Computed values

When Th2Ru [I4/mcm] is calculated with r2SCAN meta-GGA, the volume per atom is 25.5 Å3/atom. When TiMnGe [P-62m, No. 189] is calculated with r2SCAN meta-GGA, the volume per atom is 15.2 Å3/atom.